{"formula": "ordered FeAs0.5P1.5", "sg": "Pm", "xc": "DFT (r2SCAN)", "elastic stiffness constant C46 [GPa]": -3.0}
{"formula": "usovite-type Ba2CaCoV2F14", "xc": "r²SCAN+U", "elastic stiffness constant C44 [GPa]": 30.9, "elastic stiffness constant C55 [GPa]": 24.5, "elastic stiffness constant C66 [GPa]": 35.4, "elastic stiffness constant C15 [GPa]": -0.7, "elastic stiffness constant C25 [GPa]": -1.3, "elastic stiffness constant C35 [GPa]": 3.1}
{"formula": "LaIr4Ga6", "sg": "P-6m2", "xc": "DFT (r2SCAN)", "elastic stiffness constant C11 [GPa]": 223, "elastic stiffness constant C12 [GPa]": 134, "elastic stiffness constant C13 [GPa]": 134, "elastic stiffness constant C33 [GPa]": 213, "elastic stiffness constant C44 [GPa]": 51.8}
{"formula": "hureaulite (Mn5(HPO4)2(PO4)2·4H2O)", "xc": "r²SCAN+U", "elastic stiffness constant C44 [GPa]": 48.4, "elastic stiffness constant C55 [GPa]": 39.7, "elastic stiffness constant C66 [GPa]": 37.1, "elastic stiffness constant C15 [GPa]": 10.8, "elastic stiffness constant C25 [GPa]": -7.6, "elastic stiffness constant C35 [GPa]": 4.1}
{"formula": "HfV3Ga2N2", "sg": "P3m1", "xc": "DFT (r2SCAN)", "elastic stiffness constant C11 [GPa]": 287, "elastic stiffness constant C12 [GPa]": 68.2, "elastic stiffness constant C13 [GPa]": 111, "elastic stiffness constant C33 [GPa]": 259, "elastic stiffness constant C44 [GPa]": 129, "elastic stiffness constant C14 [GPa]": -2.0}
{"formula": "Sc2CuAu", "sg": "Fm-3m", "xc": "DFT (r2SCAN)", "elastic stiffness constant C11 [GPa]": 149, "elastic stiffness constant C12 [GPa]": 87.0, "elastic stiffness constant C44 [GPa]": 55.0}
{"formula": "Y4GaGeTe2", "sg": "P2/m", "xc": "r²SCAN+rVV10", "elastic stiffness constant C44 [GPa]": 53.8, "elastic stiffness constant C55 [GPa]": 53.9, "elastic stiffness constant C66 [GPa]": 19.0, "elastic stiffness constant C15 [GPa]": -23.5, "elastic stiffness constant C25 [GPa]": 22.7, "elastic stiffness constant C35 [GPa]": 0.4}
{"formula": "SrPdBi", "sg": "Pnma", "xc": "r²SCAN+rVV10", "elastic stiffness constant C11 [GPa]": 85.8, "elastic stiffness constant C12 [GPa]": 34.8, "elastic stiffness constant C13 [GPa]": 42.5, "elastic stiffness constant C22 [GPa]": 114, "elastic stiffness constant C23 [GPa]": 57.8, "elastic stiffness constant C33 [GPa]": 100}
{"formula": "VPd4Al", "sg": "P4/mmm", "xc": "DFT (r2SCAN)", "elastic stiffness constant C11 [GPa]": 271, "elastic stiffness constant C12 [GPa]": 89.3, "elastic stiffness constant C13 [GPa]": 144, "elastic stiffness constant C33 [GPa]": 223, "elastic stiffness constant C44 [GPa]": 86.4, "elastic stiffness constant C66 [GPa]": 43.0}
{"formula": "Mg2TeSe", "sg": "P4/mmm", "xc": "DFT (r2SCAN)", "elastic stiffness constant C11 [GPa]": 109, "elastic stiffness constant C12 [GPa]": 28.8, "elastic stiffness constant C13 [GPa]": 31.3, "elastic stiffness constant C33 [GPa]": 109, "elastic stiffness constant C44 [GPa]": 38.8, "elastic stiffness constant C66 [GPa]": 36.8}
{"formula": "La3YAu4", "sg": "P4/mmm", "xc": "DFT (r2SCAN)", "elastic stiffness constant C11 [GPa]": 102, "elastic stiffness constant C12 [GPa]": 60.3, "elastic stiffness constant C13 [GPa]": 63.5, "elastic stiffness constant C33 [GPa]": 113, "elastic stiffness constant C44 [GPa]": 20.2, "elastic stiffness constant C66 [GPa]": 26.0}
{"formula": "MgAl2B28", "sg": "P1", "xc": "DFT (r2SCAN)", "elastic stiffness constant C45 [GPa]": 4.3, "elastic stiffness constant C46 [GPa]": 9.1, "elastic stiffness constant C56 [GPa]": 26.0}
{"formula": "SmMoO4F", "sg": "P21/c", "xc": "DFT (r2SCAN)", "elastic stiffness constant C46 [GPa]": 4.5}
{"formula": "La7Fe4C9", "sg": "C2/m", "xc": "DFT (r2SCAN)", "elastic stiffness constant C11 [GPa]": 194, "elastic stiffness constant C12 [GPa]": 48.5, "elastic stiffness constant C13 [GPa]": 62.1, "elastic stiffness constant C22 [GPa]": 199, "elastic stiffness constant C23 [GPa]": 32.3, "elastic stiffness constant C33 [GPa]": 170}
{"formula": "Hf2ON2", "sg": "P1", "xc": "DFT (r2SCAN)", "elastic stiffness constant C24 [GPa]": -1.3, "elastic stiffness constant C25 [GPa]": -1.9, "elastic stiffness constant C26 [GPa]": -6.6, "elastic stiffness constant C34 [GPa]": -0.6, "elastic stiffness constant C35 [GPa]": -0.6, "elastic stiffness constant C36 [GPa]": 6.8}
{"formula": "CsCeMnO3", "sg": "Cmcm", "xc": "r²SCAN+U", "elastic stiffness constant C11 [GPa]": 133, "elastic stiffness constant C12 [GPa]": 18.3, "elastic stiffness constant C13 [GPa]": 39.6, "elastic stiffness constant C22 [GPa]": 50.1, "elastic stiffness constant C23 [GPa]": 21.9, "elastic stiffness constant C33 [GPa]": 90.8}